At the r2SCAN+rVV10 level, the reaction SiH2* → SiH* + H* (decomposition of an adsorbed fragment; the group's H moves to a surface Si atom that is two bonds from its site) bridging the two atoms of one dimer (Si and Si) on otherwise clean Si(001)-2×1 under +3.0% in-plane strain (2.51 nm² cell) (remark: a bare dimer is flat rather than buckled in some state; on this stretched face a flat dimer may be lower) shows a ZPE correction to Ea of -0.10 eV.
At the r2SCAN+rVV10 level, the reaction O-H* + SiMe3(OEt) → O-SiMe3* + EtOH (first ligand exchange) on amorphous SiO2 with 4.1 OH per nm² (1.45 nm² cell) (remark: one patch of a glass that a learned potential made) shows a ZPE correction to the activation barrier, relative to the adsorbed state of 0.03 eV, a ΔZPE of the transition state relative to the separated reactants of 0.07 eV, a ΔE_ZPE of adsorption, prior to reaction of 0.04 eV and a zero-point energy correction to the reaction energy from the separated reactants to the separated products of 0.02 eV.